| Crystal | Symmetry | Method | Result |
|---|---|---|---|
| LiScGe | P-62m | r2SCAN | ρ 3.95 g/cm³; decomposition energy ΔEd (compound minus competing phases) -57 meV atom⁻¹; cohesive energy Ec 3.90 eV atom⁻¹; D(EF) 0.08 per eV per atom |
| Os2LaGe2 | I4/mmm, No. 139 | r²SCAN+rVV10 | E_form -0.47 eV atom⁻¹ |